First-principles data

Crystal & Space group & Case & Functional & Remark & Result \\
\hline
Al$_3$GaN$_4$ & P-4m2, tetragonal & -1.2% biaxial strain in the (110) plane & CHGNet 0.3.0 (machine-learned potential) & - & energy relative to the unstrained cell 1.607 meV/atom; mean in-plane stress, positive in tension -1.974 GPa \\
HfW2Mo3N6 & P-3m1 & +2.25% biaxial strain in the (11-20) plane & PET-OMAD-S (machine-learned potential) & - & energy relative to the unstrained cell 20.81 meV/atom; mean in-plane stress, positive in tension 14.20 GPa \\
lead iron tantalate & P4/mmm, tetragonal & +0.8% biaxial strain in the (001) plane & PET-OMat-S (machine-learned potential) & not the ground state & energy relative to the unstrained cell 1.685 meV/atom; mean in-plane stress, positive in tension 2.497 GPa \\
Nb$_5$C$_2$N$_3$ & R-3m, rhombohedral & +2% biaxial strain in the (10-10) plane & PET-OMAD-S (machine-learned potential) & - & energy relative to the unstrained cell 11.40 meV/atom; mean in-plane stress, positive in tension 8.446 GPa \\
luzonite-type GaIn$_3$As$_4$ & P-43m, cubic & +1.5% biaxial strain in the (001) plane & PET-OMat-S (machine-learned potential) & - & energy relative to the unstrained cell 2.824 meV/atom; mean in-plane stress, positive in tension 1.064 GPa \\
NiPd & P-3m1, trigonal & -3% biaxial strain in the (0001) plane, other dimensions held & MACE-MPA-0 (machine-learned potential) & - & energy relative to the unstrained cell 35.10 meV/atom; mean in-plane stress, positive in tension -15.52 GPa \\
PbSn$_2$Si$_5$ & Cmm2, orthorhombic & -2% biaxial strain in the (001) plane & GFN1-xTB (tight binding) & doubtful: it relaxed to a cell whose proportions differ from the given one's by over 8% & energy relative to the unstrained cell 6.550 meV/atom; mean in-plane stress, positive in tension -1.952 GPa \\
Al$_2$Ga$_2$SiO$_8$ & Cm, monoclinic & -0.75% biaxial strain in the (001) plane & MACE-MPA-0+D3(BJ) (machine-learned potential) & - & energy relative to the unstrained cell 1.234 meV/atom; mean in-plane stress, positive in tension -2.598 GPa \\
Li8SnO6 & R-3 & -1% biaxial strain in the (10-10) plane & PBEsol & - & energy relative to the unstrained cell 1.385 meV/atom; mean in-plane stress, positive in tension -2.073 GPa \\
NaCO2 & P21/c & +1% uniaxial strain along [010], other dimensions held & WC & - & energy relative to the unstrained cell 0.388 meV/atom; uniaxial stress, positive in tension 1.024 GPa \\
MoO2 & - & sheet, +4% biaxial strain in its plane & SevenNet-0 (machine-learned potential) & - & energy relative to the unstrained cell 16.70 meV/atom; mean in-plane stress, positive in tension 2.918 N/m \\
BST50 & P4/mmm, tetragonal & +0.8% uniaxial strain along [001] & PBE & - & energy relative to the unstrained cell 0.563 meV/atom; uniaxial stress, positive in tension 1.852 GPa \\
InTeI & - & sheet, +3% uniaxial strain along a shortest lattice vector, other dimensions held & PBE & - & energy relative to the unstrained cell 3.400 meV/atom; uniaxial stress, positive in tension 0.635 N/m \\
Al$_6$TaTi & P4/mmm, tetragonal & +1% biaxial strain in the (001) plane & EAM (force field) & doubtful: it relaxed to a cell whose proportions differ from the given one's by over 8% & energy relative to the unstrained cell 0.571 meV/atom; mean in-plane stress, positive in tension 0.609 GPa \\
monoclinic barium bismuthate & C2/m, monoclinic & +1.12% shear strain between [100] and [010] & PET-OMat-S (machine-learned potential) & - & energy relative to the unstrained cell 0.213 meV/atom; shear stress 0.386 GPa \\
CaCu5-type lanthanum pentanickel & P6/mmm, hexagonal & -1% biaxial strain in the (0001) plane & CHGNet 0.3.0 (machine-learned potential) & - & energy relative to the unstrained cell 1.778 meV/atom; mean in-plane stress, positive in tension -2.143 GPa \\